DFT results

Formula  Space group  Theory  Remark  Highest zone-center phonon [cm⁻¹]
Fe5Pd  P-3m1  MACE-MPA-0 (machine-learned potential)  without LO-TO splitting  194
W3SeO12  Pmm2  SevenNet-l3i5 (machine-learned potential)  without LO-TO splitting  1023
Ga4 S2 Se1 Te1  P3m1  PET-OMAD-S+D3(BJ) (machine-learned potential)  without LO-TO splitting  334
dhcp gold  -  PET-OMat-S (machine-learned potential)  without LO-TO splitting  135